DFT results

Ga4 Mg1 O7 [C2/c] by r²SCAN => calculated energy band gap 3.4 eV
Al3.5Ir0.5C3 [R-3m], random mixed crystal by HSE => calculated energy band gap 0.9 eV
beta-Sn by r²SCAN => calculated energy band gap 0.0 eV; vs experimental value: band gap 0 eV (a metal, no gap)
Sc0.25Y0.75VO4 [I4_1/amd], random mixed crystal by HSE => calculated energy band gap 4.4 eV
Be0.875Zn0.125SiN2 [Pna21], random alloy by HSE => calculated energy band gap 6.4 eV
Bi1.889In0.111Se3 [R-3m], random mixed crystal by HSE => calculated energy band gap 0.9 eV
Ni0.5Mn0.5MoO4 [P2/c], random mixed crystal by HSE => calculated energy band gap 2.4 eV
Sr1.476Ca1.524SnO [Pm-3m], random mixed crystal by HSE => calculated energy band gap 0.3 eV
Mg2SiSe4 [Pnma] by r²SCAN => calculated energy band gap 2.6 eV
Sr3Si0.125Ge0.875O [Pnma], random mixed crystal by HSE => calculated energy band gap 0.7 eV
CaAl2Ga2O7 [C2/c], random mixed crystal by HSE => calculated energy band gap 5.1 eV
O1 S2 Sm2 [P2_1/c] by r²SCAN (remark: 4f levels left out) => calculated energy band gap 2.8 eV